A Si atom (bonded to 2 O at 1.61 to 1.62 Å and 2 Si at 2.42 to 2.45 Å; 0.6 Å from the defect's centre; 1.3 Å into the Si from the interface) at a regular Si-Si bond with added Cl (charge -1; 1.1 Å into the Si from the interface) in a stack of model structure 2 for the SiO2-on-Si(001) system was studied in HSE06 ΔSCF (remark: atoms' shifts narrowly missed their lab check; one small model of the interface; the passivant doesn't stay bonded at the defect; the frozen core made Si's shifts 12% too large in test molecules), where its Si 2p core-level shift relative to the same atom in the defect-free structure equals -0.42 eV. A Si atom (bonded to 3 O at 1.66 to 1.76 Å and 2 C at 2.02 to 2.12 Å; bonded to the added C; 1.2 Å into the amorphous SiO2 from the interface at the C face (000-1) of 4H-SiC) at interstitial C (charge 0; 0.4 Å into the amorphous SiO2 from the interface at the C face (000-1) of 4H-SiC) in a stack of SiO2 on the polar faces of 4H-SiC (model 3) was studied in r2SCAN ΔSCF on HSE06 geometries (remark: atoms' shifts narrowly missed their lab check; one small model of the interface; a lower structure may be missing; the frozen core made Si's shifts 12% too large in test molecules; includes this model's interface dipole; not converged with the cell's size), where its Si 2p core-level shift relative to the mean binding energy inside defect-free 4H-SiC equals 1.73 eV.